Calculated properties

crystal	case	functional	remark	ionization potential [eV]
MoSeTe	2D sheet	HSE06 hybrid DFT	doubtful	5.9
Sn2GeS6	2D sheet, lattice fixed to that of Sn2GeSe6	DFT (PBE)	-	6.9
GeSc2Se2Te2	2D sheet	r2SCAN meta-GGA	doubtful	4.9
chromium trichloride	2D sheet	DFT (PBE)	-	6.7
W2Se3S	2D sheet	DFT (PBE)	doubtful	5.4
ScSbSe3	2D sheet	r2SCAN meta-GGA	-	5.6
WMoS3Se	sheet, +0.8% uniaxial strain in its plane, at right angles to a shortest lattice vector	DFT-LDA	doubtful	6.1
CoBrCl	sheet	r2SCAN meta-GGA	-	6.7
GeBi2STe3	2D sheet	LAK	doubtful	5.3
ZnO	sheet	DFT (PBE)	-	4.3
GeS	sheet	HSE06 hybrid DFT	-	4.8
MoS2	sheet, +2.4% biaxial strain in its plane	DFT (PBE)	-	5.8
NbS2Cl2	2D sheet	HSE06@PBE	-	6.0
lithium bromide	2D sheet	DFT (PBE)	-	7.3
SnAsSe	2D sheet, lattice fixed to that of GeAsSe	r2SCAN meta-GGA	-	5.4
arsenic(III) sulfide	2D sheet, uniaxially strained in-plane by +2%, normal to a shortest lattice vector, remaining dimensions unchanged	DFT (PBEsol)	-	5.7
ScInSTe2	2D sheet	DFT-LDA	doubtful	5.1
SnGeSeTe	2D sheet	DFT-LDA	doubtful	4.1
Al2NCl	2D sheet, isotropic in-plane strain of +1.5%	HSE06+D3(BJ)	-	6.0
gold monochloride	2D sheet, lattice fixed to that of AuBr	DFT (PBE)	-	5.8
calcium chloride	2D sheet, uniaxially strained in-plane by +3%, normal to a shortest lattice vector	DFT (PBEsol)	-	8.1
SnO	sheet, +6% biaxial strain in its plane	DFT (PBE)	-	5.0
Al2SeS	sheet, +3% biaxial strain in its plane	r2SCAN meta-GGA	-	6.0
lead monoxide	2D sheet	rSCAN	-	5.1
V2Se3Te	2D sheet, isotropic in-plane strain of +2.4%	r2SCAN meta-GGA	doubtful	5.5
SnSSe	2D sheet, isotropic in-plane strain of +1.5%	HSE06@PBE	doubtful	6.7
Sn2ZrPtS4Se4	sheet	optB86b-vdW	-	6.1
SnGeS2	2D sheet, uniaxially strained in-plane by -0.75%, normal to a shortest lattice vector	HSE06@PBE	-	5.1
Ni2CdBr6	2D sheet, uniaxially strained in-plane by +2%, normal to a shortest lattice vector, remaining dimensions unchanged	DFT-LDA	-	6.0
Zn4Se3Te	sheet	HSE06 hybrid DFT	doubtful	5.8
Bi5SbSeTe8	2D sheet, isotropic in-plane strain of +1%	r2SCAN meta-GGA	-	5.5
ZnCaBr4	2D sheet	DFT (PBE)	-	7.3